Simulation summary

PBE0 run on NiPdAg2O4 (P2/m) finished: calculated E_gap = 2.3 eV
PBE0 run on ordered Ba2ZnSb0.5As0.5Bi (Cm) finished: calculated E_gap = 1.1 eV
LDA run on Ca1 Ge2 Pt1 Si1 (I4mm) finished: cell volume per atom = 18 Å3/atom
PBEsol run on ordered Cd0.5Hg0.5S0.5Te0.5 (Pmm2), +1.6% biaxial strain in the (001) plane finished: minimum optical phonon frequency ω_min at the Γ point (imaginary modes negative) = 14.97 cm⁻¹